Simulation summary

aluminium nitride by DFT-r2SCAN -> maximum eigenvalue of the hole effective-mass tensor 3.67 m_e, hole density-of-states effective mass 1.78 m_e, energy separation between the highest and second-highest valence bands at the VBM k-point 0.22 eV, smallest separation ΔE_min to the next band for near-edge hole states 0.13 eV
monoclinic gallium sesquioxide by DFT-r2SCAN -> maximum eigenvalue of the hole effective-mass tensor 6.33 m_e, hole density-of-states effective mass 7.56 m_e, energy separation between the highest and second-highest valence bands at the VBM k-point 0.52 eV, smallest separation ΔE_min to the next band for near-edge hole states 0.18 eV